Calculated properties

At the r2SCAN meta-GGA level, Hf2TiIr3Bi2Sb (No. 119) shows a D_calc of 13.31 g/cm³, a signed distance to the hull of all other phases (positive above) of 33 meV atom⁻¹ and an atomisation energy per atom of 5.87 eV/atom.
According to r2SCAN+U, Ac2Cu2O5 (No. 46) has a bulk modulus B_0 of 142 GPa.